Calculated properties

According to r²SCAN+rVV10 with HSE06 band edges, PbS(100) (Fm-3m) with a MoC(10-10) (P-6m2) overlayer (remark: this method failed a lab check: a barrier's change between two metals on one substrate) has a hole Schottky barrier of 0.17 eV.
According to r²SCAN with HSE06 band edges, Zn3Pt on amorphous HfO2 (remark: a learned potential made the glass; doubtful) has a hole Schottky barrier of 3.852 eV.
At the r²SCAN with HSE06 band edges level, crystalline Mo3AlN4 on amorphous ZrO2 with 7 O/nm² between them (remark: a learned potential made the glass; doubtful) shows a hole Schottky barrier of 2.887 eV.
According to r²SCAN with hybrid band edges, the GaN–a-Sn0.6Al0.4O1.8 interface (remark: a learned potential made the glass) has a hole barrier height of 1.387 eV.
According to r²SCAN with HSE06 band edges, crystalline Hf on a-HfO2, with 7 O/nm² at the interface (remark: a learned potential made the glass; doubtful) has a hole Schottky barrier of 4.325 eV.
According to r²SCAN with HSE06 band edges, Zr3Mg on a-Al2O3 (remark: a learned potential made the glass; doubtful) has a hole Schottky barrier of 4.884 eV.
At the r²SCAN with HSE06 band edges level, largely disordered Ti3Sc on a-Al2O3, with 2 O/nm² at the interface (remark: a learned potential made the glass; doubtful) shows a hole Schottky barrier of 4.992 eV.
At the r²SCAN with hybrid band edges level, the 4H-SiC–a-Al0.8Si0.2O0.36N0.83 interface (remark: a learned potential made the glass) shows a hole barrier height of 0.73 eV.
According to r²SCAN with HSE06 band edges, crystalline Ti3AlN4 on a-HfO2, with 2 O/nm² at the interface (remark: a learned potential made the glass; doubtful) has a hole Schottky barrier of 3.956 eV.
At the r²SCAN with hybrid band edges level, the GaN–a-Hf0.5In0.5O1.5N0.17 interface (remark: a learned potential made the glass) shows a hole barrier height of 0.788 eV.
At the r²SCAN with HSE06 band edges level, crystalline NbScC2 on amorphous HfSiO4 with 4.5 O/nm² between them (remark: a learned potential made the glass; doubtful) shows a hole Schottky barrier of 4.65 eV.
At the r²SCAN with HSE06 band edges level, Ni3Cd on amorphous HfO2 (remark: a learned potential made the glass; doubtful) shows a hole Schottky barrier of 3.907 eV.